Computed values

Within harmonic transition-state theory on r2SCAN+rVV10//rev-vdW-DF2, HCOOH* → COOH* + H* on Ru(0001) with 1.3 chd per nm² (1.59 nm² cell, chd: 1,3-cyclohexadiene) (remark: the same calculation in rev-vdW-DF2 missed its lab check on clean surfaces' barriers; the search may have missed a lower arrangement of the layer) is found to have a log10 of the forward rate coefficient in s⁻¹ at 200 °C of 13.0, a log10 of the forward rate coefficient in s⁻¹ at 300 °C of 13.1, a log10 of the forward rate coefficient in s⁻¹ at 400 °C of 13.0 and a log₁₀(k_−1/s⁻¹), reverse step, per site with θ = 1 for each reacting adsorbate, T = 300 °C of 4.8.
Within harmonic transition-state theory on RPBE//rev-vdW-DF2, RhH(CO)<sub>4</sub>(ads) → Rh(CO)<sub>4</sub>(ads) + H(ads) on Rh(111) at a NH precoverage of 6.0 nm⁻² (slab area 1.01 × 10⁻¹⁴ cm² per cell) (remark: a bond is so stretched that an adsorbate may be little more than its pieces; the layer rearranges into a higher form than its reference, and a lower one may exist; an adsorbed state may be short-lived; it may split as it lands; may be too fast, as any rise to the separated fragments isn't counted) is found to have a log10 of the forward rate coefficient in s⁻¹ at 200 °C of 12.9, a log10 of the forward rate coefficient in s⁻¹ at 300 °C of 12.9 and a log10 of the forward rate coefficient in s⁻¹ at 400 °C of 12.8.
Within harmonic transition-state theory on RPBE//rev-vdW-DF2, the reaction AlCl3* → AlCl2* + Cl* on Al/Ir-terminated IrAl(110) precovered with 15.6 Ir per nm² (1.02 nm² cell) (remark: an adsorbed state may be short-lived; may be too fast, as any rise to the separated fragments isn't counted) is found to have a log10 of the forward rate coefficient in s⁻¹ at 200 °C of 10.0, a log10 of the forward rate coefficient in s⁻¹ at 300 °C of 10.5 and a log10 of the forward rate coefficient in s⁻¹ at 400 °C of 10.8.
the surface reaction SiHCl<sub>3</sub>* → SiHCl<sub>2</sub>* + Cl* over ZrSi<sub>2</sub>(021), Si-terminated, axes c < a < b was studied in harmonic transition-state theory on r2SCAN+rVV10//rev-vdW-DF2 (remark: the same calculation in rev-vdW-DF2 missed its lab check on barriers; the saddle is mainly another motion than the bond's breaking), where its log10 of the forward rate coefficient in s⁻¹ at 200 °C equals 8.5, its log10 of the forward rate coefficient in s⁻¹ at 300 °C equals 9.1, its log10 of the forward rate coefficient in s⁻¹ at 400 °C equals 9.6, its log₁₀(k_−1/s⁻¹), reverse step, per site with θ = 1 for each reacting adsorbate, T = 300 °C equals -5.0 and its log10 of the reactive sticking probability at 300 °C equals -3.7.
the reaction Hacac* → acac* + H* on Al-terminated Ni2Al3(10-11) (Hacac: acetylacetone (enol), acac: acetylacetonate) was studied in harmonic transition-state theory on r2SCAN+rVV10//rev-vdW-DF2 (remark: the same calculation in rev-vdW-DF2 missed its lab check on barriers), where its log10 of the forward rate coefficient in s⁻¹ at 200 °C equals 2.2, its log10 of the forward rate coefficient in s⁻¹ at 300 °C equals 4.2, its log10 of the forward rate coefficient in s⁻¹ at 400 °C equals 5.6, its log₁₀(k_−1/s⁻¹), reverse step, per site with θ = 1 for each reacting adsorbate, T = 300 °C equals -4.7 and its log10 of the reactive sticking probability at 300 °C equals 0.0.
the SiHCl<sub>2</sub>–Cl bond-breaking step SiHCl<sub>3</sub>* → SiHCl<sub>2</sub>* + Cl* on Si-terminated TaSi<sub>2</sub>(10-12) with 7.9 CH<sub>3</sub> nm⁻² preadsorbed (slab area 1.53 × 10⁻¹⁴ cm² per cell) was studied in harmonic transition-state theory on optB88-vdW//rev-vdW-DF2 (remark: the same calculation in rev-vdW-DF2 missed its lab check on clean surfaces' barriers; the surface itself rearranges; the layer has a lower arrangement that the search missed; the barrier may be too high, as the path starts above the reactants' lowest state; the layer rearranges into a higher form than its reference, and a lower one may exist; the barrier may be too low, as DFT didn't follow the whole path), where its log10 of the forward rate coefficient in s⁻¹ at 200 °C equals -5.7, its log10 of the forward rate coefficient in s⁻¹ at 300 °C equals -2.5 and its log10 of the forward rate coefficient in s⁻¹ at 400 °C equals -0.1.
the formation of ring-opened SiOC(CF<sub>3</sub>)(CHC(CF<sub>3</sub>)(O))* from cyclo[C(CF<sub>3</sub>)CHC(CF<sub>3</sub>)OSiO]* on Cu(111) was studied in harmonic transition-state theory on rev-vdW-DF2 (remark: this method missed its lab check on barriers; only an estimate, as no saddle converged), where its log10 of the forward rate coefficient in s⁻¹ at 200 °C equals 3.0, its log10 of the forward rate coefficient in s⁻¹ at 300 °C equals 4.7, its log10 of the forward rate coefficient in s⁻¹ at 400 °C equals 6.0 and its lg(k<sub>rev</sub>/s⁻¹) at 300 °C equals 13.1.
Within harmonic transition-state theory on RPBE//rev-vdW-DF2, the elementary step Ta(CH<sub>3</sub>OH)(CH<sub>3</sub>O)<sub>4</sub>N(ad) → Ta(CH<sub>3</sub>O)<sub>4</sub>N(ad) + CH<sub>3</sub>OH(ad) on ε-TaN(10-11) terminated by N atoms (remark: the barrier may be far too high, as the path may not begin at the reactant's lowest pose) is found to have a log10 of the forward rate coefficient in s⁻¹ at 200 °C of 13.0, a log10 of the forward rate coefficient in s⁻¹ at 300 °C of 13.1, a log10 of the forward rate coefficient in s⁻¹ at 400 °C of 13.1 and a log₁₀(k_−1/s⁻¹), reverse step, per site with θ = 1 for each reacting adsorbate, T = 300 °C of -1.2.
Within harmonic transition-state theory on RPBE//rev-vdW-DF2, the reaction MoCp(CO)2(NO)* → Mo(CO)2(NO)* + (Cp)* on Mo(110) precovered with 4.6 NH per nm² (slab area 1.75 × 10⁻¹⁴ cm² per cell) (remark: an adsorbed state may be short-lived; the barrier may be far too high, as the path may not begin at the reactant's lowest pose; DFT didn't follow the whole path; may be too fast, as any rise to the separated fragments isn't counted) is found to have a log10 of the forward rate coefficient in s⁻¹ at 200 °C of -13.5, a log10 of the forward rate coefficient in s⁻¹ at 300 °C of -8.7 and a log10 of the forward rate coefficient in s⁻¹ at 400 °C of -5.4.
Within harmonic transition-state theory on rev-vdW-DF2, the reaction Ti(N(CH3)2)2Cl2* → Ti(CH3NCH2)(N(CH3)2)Cl2* + H* on Si-terminated C54-TiSi2(111) precovered with 3.7 N(CH3)2 per nm² (1.36 nm² cell) (remark: this method missed its lab check on clean surfaces' barriers; may be too fast, as any rise to the separated fragments isn't counted) is found to have a log10 of the forward rate coefficient in s⁻¹ at 200 °C of -3.5, a log10 of the forward rate coefficient in s⁻¹ at 300 °C of -0.8, a log10 of the forward rate coefficient in s⁻¹ at 400 °C of 1.2 and a log10 of the reactive sticking coefficient at 300 °C, neglecting site blocking by the layer of -14.5.
Within harmonic transition-state theory on RPBE//rev-vdW-DF2, the reaction AlH(CH3)2* → Al(CH3)2* + H* on Al/Sc-terminated Al3Sc(111) precovered with 8.6 Cl per nm² (1.16 nm² cell) (remark: the saddle has no imaginary mode on a rigid slab; the layer rearranges into a higher form than its reference, and a lower one may exist) is found to have a log10 of the forward rate coefficient in s⁻¹ at 200 °C of 12.8, a log10 of the forward rate coefficient in s⁻¹ at 300 °C of 12.8 and a log10 of the forward rate coefficient in s⁻¹ at 400 °C of 12.7.
the reaction HfH(cyclo[CCHCHCHCH])* → HfH* + cyclo[CCHCHCHCH]* on Hf/N-terminated HfN(100) was studied in harmonic transition-state theory on optB88-vdW//rev-vdW-DF2 (remark: the same calculation in rev-vdW-DF2 missed its lab check on barriers; DFT didn't follow the whole path), where its log10 of the forward rate coefficient in s⁻¹ at 200 °C equals -9.3, its log10 of the forward rate coefficient in s⁻¹ at 300 °C equals -5.4, its log10 of the forward rate coefficient in s⁻¹ at 400 °C equals -2.7 and its log₁₀(k_−1/s⁻¹), reverse step, per site with θ = 1 for each reacting adsorbate, T = 300 °C equals 8.5.
Within harmonic transition-state theory on RPBE//rev-vdW-DF2, the reaction SiCl4* → SiCl3* + Cl* on Ni-terminated δ-Ni2Si(100) (axes b < a < c) precovered with 2.9 CH2CHCH2 per nm² (1.05 nm² cell) (remark: the layer rearranges into a higher form than its reference, and a lower one may exist; may be too fast, as any rise to the separated fragments isn't counted; the reactant is unbound in this method, so this means little) is found to have a log10 of the forward rate coefficient in s⁻¹ at 200 °C of -7.8, a log10 of the forward rate coefficient in s⁻¹ at 300 °C of -4.4 and a log10 of the forward rate coefficient in s⁻¹ at 400 °C of -2.0.
the reaction CH3CCH3* → CH3CCH2* + H* on Ni/Si-terminated NiSi(010) (axes b < a < c) was studied in harmonic transition-state theory on r2SCAN+rVV10//rev-vdW-DF2 (remark: the same calculation in rev-vdW-DF2 missed its lab check on barriers; the barrier may be too low, as DFT didn't follow the whole path), where its log10 of the forward rate coefficient in s⁻¹ at 200 °C equals 3.9, its log10 of the forward rate coefficient in s⁻¹ at 300 °C equals 5.4, its log10 of the forward rate coefficient in s⁻¹ at 400 °C equals 6.5 and its log₁₀(k_−1/s⁻¹), reverse step, per site with θ = 1 for each reacting adsorbate, T = 300 °C equals 3.8.
the reaction Ir(Me-amd)(CO)2* → Ir(CO)2* + Me-amd* on Ir(111) precovered with 23.0 B per nm² (1.61 nm² cell, Me-amd: N,N'-dimethylacetamidinate) was studied in harmonic transition-state theory on RPBE//rev-vdW-DF2 (remark: the layer has a lower arrangement that the search missed; the barrier may be far too high, as the path may not begin at the reactant's lowest pose; the search may have missed a lower arrangement of the layer; DFT didn't follow the whole path; may be too fast, as any rise to the separated fragments isn't counted), where its log10 of the forward rate coefficient in s⁻¹ at 200 °C equals -0.2, its log10 of the forward rate coefficient in s⁻¹ at 300 °C equals 2.1, its log10 of the forward rate coefficient in s⁻¹ at 400 °C equals 3.7 and its log10 of the reactive sticking probability at 300 °C equals -7.4.
Within harmonic transition-state theory on r2SCAN+rVV10//rev-vdW-DF2, *Pt(CH<sub>2</sub>CHCH<sub>2</sub>) + *O → *Pt(CH<sub>2</sub>CCH<sub>2</sub>) + *OH on Pt(111) (remark: the same calculation in rev-vdW-DF2 missed its lab check on barriers) is found to have a log10 of the forward reaction rate per site in s⁻¹ at unit coverages and 200 °C of -1.4, a log10 of the forward reaction rate per site in s⁻¹ at unit coverages and 300 °C of 1.1, a log10 of the forward reaction rate per site in s⁻¹ at unit coverages and 400 °C of 2.9 and a log₁₀(k_−1/s⁻¹), reverse step, per site with θ = 1 for each reacting adsorbate, T = 300 °C of 3.5.
Within harmonic transition-state theory on RPBE//rev-vdW-DF2, the reaction Ni(PF3)3* → Ni(PF3)2* + PF3* on Al-terminated NiAl(100) (remark: only an estimate, as no saddle converged) is found to have a log10 of the forward rate coefficient in s⁻¹ at 200 °C of 6.4, a log10 of the forward rate coefficient in s⁻¹ at 300 °C of 7.8, a log10 of the forward rate coefficient in s⁻¹ at 400 °C of 8.7 and a log₁₀(k_−1/s⁻¹), reverse step, per site with θ = 1 for each reacting adsorbate, T = 300 °C of -12.7.
Mo(PF<sub>3</sub>)<sub>5</sub>* → Mo(PF<sub>3</sub>)<sub>4</sub>* + PF<sub>3</sub>* on the Mo/N-terminated β-Mo<sub>2</sub>N(001) surface was studied in harmonic transition-state theory on optB88-vdW//rev-vdW-DF2 (remark: the same calculation in rev-vdW-DF2 missed its lab check on barriers; the path may rise further; a lower path, on which other bonds change too, may exist; only an estimate, as no saddle converged), where its log10 of the forward rate coefficient in s⁻¹ at 200 °C equals 5.9, its log10 of the forward rate coefficient in s⁻¹ at 300 °C equals 7.0, its log10 of the forward rate coefficient in s⁻¹ at 400 °C equals 7.8 and its log₁₀(k_−1/s⁻¹), reverse step, per site with θ = 1 for each reacting adsorbate, T = 300 °C equals -5.0.
Within harmonic transition-state theory on r2SCAN+rVV10//rev-vdW-DF2, the reaction Sc(Me-amd)Cp2* → Sc(Me-amd)(Cp)* + (Cp)* on Sc/Si-terminated ScSi(010) (axes c < a < b) (Me-amd: N,N'-dimethylacetamidinate) (remark: the same calculation in rev-vdW-DF2 missed its lab check on barriers; an adsorbate's ring lies on the surface, and has nearly left its metal) is found to have a log10 of the forward rate coefficient in s⁻¹ at 200 °C of 12.5, a log10 of the forward rate coefficient in s⁻¹ at 300 °C of 12.6 and a log10 of the forward rate coefficient in s⁻¹ at 400 °C of 12.7.
the reaction Hdmap* → dmap* + H* on Al/Cu-terminated θ-CuAl2(101) (Hdmap: 1-dimethylamino-2-propanol, dmap: 1-dimethylamino-2-propoxide) was studied in harmonic transition-state theory on optB88-vdW//rev-vdW-DF2 (remark: the same calculation in rev-vdW-DF2 missed its lab check on barriers), where its log10 of the forward rate coefficient in s⁻¹ at 200 °C equals 11.4, its log10 of the forward rate coefficient in s⁻¹ at 300 °C equals 11.7, its log10 of the forward rate coefficient in s⁻¹ at 400 °C equals 11.9, its log₁₀(k_−1/s⁻¹), reverse step, per site with θ = 1 for each reacting adsorbate, T = 300 °C equals 2.1 and its log10 of the reactive sticking probability at 300 °C equals 0.0.
CHC(ads) → CH(ads) + C(ads) on mixed-terminated (Al/Ru) RuAl(110) was studied in harmonic transition-state theory on RPBE//rev-vdW-DF2, where its log10 of the forward rate coefficient in s⁻¹ at 200 °C equals 1.0, its log10 of the forward rate coefficient in s⁻¹ at 300 °C equals 3.1, its log10 of the forward rate coefficient in s⁻¹ at 400 °C equals 4.6 and its log₁₀(k_−1/s⁻¹), reverse step, per site with θ = 1 for each reacting adsorbate, T = 300 °C equals -2.0.
the reaction Co(iPr-amd)2* + H* → Co(iPr-amd)* + HiPr-amd* on Co/Si-terminated CoSi2(110) (HiPr-amd: N,N'-diisopropylacetamidine, iPr-amd: N,N'-diisopropylacetamidinate) was studied in harmonic transition-state theory on r2SCAN+rVV10//rev-vdW-DF2 (remark: the same calculation in rev-vdW-DF2 missed its lab check on barriers; the saddle is only one stage's, and another may be higher; the barrier may be far too high, as the path may not begin at the reactant's lowest pose; DFT didn't follow the whole path), where its log10 of the forward reaction rate per site in s⁻¹ at unit coverages and 200 °C equals 5.7, its log10 of the forward reaction rate per site in s⁻¹ at unit coverages and 300 °C equals 6.9, its log10 of the forward reaction rate per site in s⁻¹ at unit coverages and 400 °C equals 7.8 and its log₁₀(k_−1/s⁻¹), reverse step, per site with θ = 1 for each reacting adsorbate, T = 300 °C equals -20.0.
MoI<sub>4</sub>* + Si* → MoI<sub>3</sub>* + SiI* on Si-terminated Mo<sub>3</sub>Si(110) with a Si precoverage of 17.7 per nm² (slab area 1.35 × 10⁻¹⁴ cm² per cell) was studied in harmonic transition-state theory on optB88-vdW//rev-vdW-DF2 (remark: the same calculation in rev-vdW-DF2 missed its lab check on clean surfaces' barriers; the surface itself rearranges; the search may have missed a lower arrangement of the layer; the path may rise further; only an estimate, as no saddle converged), where its log10 of the forward reaction rate per site in s⁻¹ at unit coverages and 200 °C equals 5.5, its log10 of the forward reaction rate per site in s⁻¹ at unit coverages and 300 °C equals 6.8, its log10 of the forward reaction rate per site in s⁻¹ at unit coverages and 400 °C equals 7.6 and its log₁₀(k_−1/s⁻¹), reverse step, per site with θ = 1 for each reacting adsorbate, T = 300 °C equals -4.0.
Within harmonic transition-state theory on RPBE//rev-vdW-DF2, the reaction SiH2I2* → SiH2I* + I* on Co/Si-terminated CoSi(100) precovered with 8.5 Cl per nm² (1.17 nm² cell) (remark: the surface itself rearranges; it may split as it lands; the saddle has no imaginary mode on a rigid slab; the layer rearranges into a higher form than its reference, and a lower one may exist; the barrier may be too low, as DFT didn't follow the whole path; the reactant is unbound in this method, so this means little) is found to have a log10 of the forward rate coefficient in s⁻¹ at 200 °C of -29.7, a log10 of the forward rate coefficient in s⁻¹ at 300 °C of -22.6 and a log10 of the forward rate coefficient in s⁻¹ at 400 °C of -17.6.